Simulation summary

F in fcc Ir (at the Σ5 (001) twist GB), taking the place of iridium atoms, 2.71 solute atoms per square nanometre by r2SCAN (remark: the solute changed the boundary's structure) -> nearest-neighbor F-Ir distance (shortest) 2.04 Å, Bader partial charge on the F solute -0.66 e, expansion normal to the boundary relative to the clean boundary -0.06 Å